Computed values

| Compound | Case | Functional | Remark | ¹⁷O quadrupole coupling constant (C_Q) [MHz] | Quadrupolar asymmetry parameter η_Q |
|---|---|---|---|---|---|
| InGaZnO4 in a low-density amorphous state at 4.75 g/cm³ | O atom (bonded to 1 In and 2 Ga at 1.83 to 2.19 Å), no defects, quench #8 | r²SCAN | such values missed their lab check; a learned potential made the glass | 5.28 | 0.41 |